## Ag<sub>2</sub>ErTbSe<sub>4</sub> (space group Cmm2)
r²SCAN results
hole mass (along c): 0.57 m_e
hole mass (along a): 0.59 m_e
hole mass (along b): 0.59 m_e

## NaGaBr4 (space group Pnma)
r2SCAN+rVV10 results
hole mass (along b): 1.3 m_e
hole mass (along c): 5.3 m_e
hole mass (along a): 17 m_e

## Tl2MnSnF6 (space group R-3)
r2SCAN+U results
hole mass (in the ab plane): 1.8 m_e
hole mass (along c): 2.1 m_e

## TiInPbI<sub>6</sub> (space group P1)
r2SCAN+U+rVV10 results
hole mass (at 3° from [1−1−1]): 0.97 m_e
hole mass (at 8° from [01−1]): 1.9 m_e
hole mass (at 13° from [111]): 6.6 m_e

## beta-vanadium pentoxide
r2SCAN+rVV10 results
hole mass (along b): 2.5 m_e
hole mass (at 29° from c): 4.0 m_e
hole mass (at 29° from the normal to the bc plane): 5.1 m_e

## Sr<sub>3</sub>Na<sub>3</sub>Sb<sub>2</sub>As (space group P-62m)
r2SCAN+rVV10 results
hole mass (in the ab plane): 1.7 m_e
hole mass (along c): 0.15 m_e

## CaBaPI (space group R3m)
r2SCAN+rVV10 results
hole mass (in the ab plane): 3.5 m_e
hole mass (along c): 5.0 m_e

## VLi<sub>2</sub>Rb<sub>3</sub>F<sub>8</sub> (space group P-3m1)
r2SCAN+U results
hole mass (in the ab plane): 20 m_e

## Zr<sub>2</sub>LaNaO<sub>6</sub> (space group Imm2)
r²SCAN results
hole mass (along c): 2.5 m_e
hole mass (along a): 2.6 m_e
hole mass (along b): 4.5 m_e

## TaOBr<sub>2</sub> (space group C2/m)
r2SCAN+rVV10 results
hole mass (at 7° from c): 3.6 m_e
hole mass (at 7° from the normal to the bc plane): 4.9 m_e
hole mass (along b): 30 m_e

## CoSb2-type iridium pernitride
r²SCAN results
hole mass (along b): 0.31 m_e
hole mass (at 17° from c): 0.38 m_e
hole mass (at 17° from the normal to the bc plane): 1.2 m_e

## cesium gadolinium sulfate (CsGd(SO<sub>4</sub>)<sub>2</sub>) (space group R32)
r²SCAN results
hole mass (in the ab plane): 25 m_e
hole mass (along c): 8.8 m_e

## Ba3Tm4O9 (space group R32)
r²SCAN results
hole mass (in the ab plane): 5.2 m_e
hole mass (along c): 2.2 m_e

## NbBaRbS<sub>4</sub> (space group P2<sub>1</sub>/m)
r2SCAN+rVV10 results
hole mass (along b): 0.72 m_e
hole mass (at 13° from [10−1]): 3.2 m_e
hole mass (along [101]): 14 m_e

## HgNdCsSe<sub>3</sub> (space group Cmcm)
r2SCAN+rVV10 results
hole mass (along a): 0.33 m_e
hole mass (along c): 1.7 m_e
hole mass (along b): 2.8 m_e

## Ba<sub>2</sub>SiS<sub>8</sub>O<sub>28</sub> (space group P2<sub>1</sub>/c)
r²SCAN results
hole mass (along a): 6.8 m_e

## C<sub>15</sub>H<sub>14</sub>BrNO<sub>3</sub> (space group P-1)
r2SCAN+rVV10 results
hole mass (at 5° from the normal to the ab plane): 5.5 m_e
hole mass (at 7° from a): 38 m_e

## Na4YPu3S8 (space group R-3m)
r²SCAN results
hole mass (in the ab plane): 34 m_e

## SnZrSr<sub>2</sub>O<sub>6</sub> (space group P2<sub>1</sub>/c)
r²SCAN results
hole mass (at 10° from the normal to the ab plane): 3.1 m_e
hole mass (along b): 3.2 m_e
hole mass (at 10° from a): 3.2 m_e

## ZnPr<sub>2</sub>GeO<sub>6</sub> (space group R-3)
r²SCAN results
hole mass (in the ab plane): 1.8 m_e
hole mass (along c): 1.2 m_e

## La<sub>2</sub>LiRbSe<sub>4</sub> (space group Cmcm)
r2SCAN+rVV10 results
hole mass (along c): 0.69 m_e
hole mass (along a): 2.5 m_e
hole mass (along b): 4.2 m_e

## NH<sub>4</sub>ZnBP<sub>2</sub>O<sub>8</sub> (space group P-1)
r²SCAN results
hole mass (at 22° from [11−1]): 10 m_e
hole mass (at 21° from [1−11]): 12 m_e
hole mass (at 23° from b): 19 m_e

## NH<sub>4</sub>MnAs<sub>3</sub>S<sub>6</sub> (space group R3)
r²SCAN results
hole mass (in the ab plane): 5.8 m_e
hole mass (along c): 5.2 m_e

## V2Mo2O11 (space group R-3m)
r2SCAN+rVV10 results
hole mass (in the ab plane): 2.3 m_e
hole mass (along c): 15 m_e

## C<sub>30</sub>H<sub>18</sub>N<sub>4</sub> (space group P-1)
r2SCAN+rVV10 results
hole mass (at 14° from [110]): 17 m_e

## Pd<sub>4</sub>Zr<sub>2</sub>HfSb<sub>4</sub> (space group I-42m)
r²SCAN results
hole mass (in the ab plane): 0.54 m_e
hole mass (along c): 0.78 m_e

## NaK<sub>4</sub>Cl<sub>5</sub> (space group R-3m)
r2SCAN+rVV10 results
hole mass (in the ab plane): 7.7 m_e
hole mass (along c): 30 m_e

## CsAlP2Se3S4 (space group C2)
r2SCAN+rVV10 results
hole mass (at 2° from [101]): 0.50 m_e
hole mass (along b): 1.6 m_e
hole mass (at 16° from [10−1]): 6.4 m_e

## V<sub>2</sub>Ta<sub>2</sub>GaSe<sub>8</sub> (space group Imm2)
r²SCAN results
hole mass (along b): 3.5 m_e
hole mass (along a): 5.1 m_e
hole mass (along c): 15 m_e

## titanium(IV) iodate (Ti(IO<sub>3</sub>)<sub>4</sub>) (space group P-1)
r²SCAN results
hole mass (at 2° from [111]): 1.6 m_e
hole mass (at 5° from [01−1]): 3.1 m_e
hole mass (at 21° from the normal to the bc plane): 4.3 m_e

## Pr<sub>2</sub>LaTl<sub>3</sub>Te<sub>6</sub> (space group C2/m)
r2SCAN+rVV10 results
hole mass (normal to the ab plane): 0.22 m_e
hole mass (along a): 0.27 m_e
hole mass (along b): 0.27 m_e

## K<sub>3</sub>YB<sub>2</sub>O<sub>6</sub> (space group P-3m1)
r²SCAN results
hole mass (in the ab plane): 1.4 m_e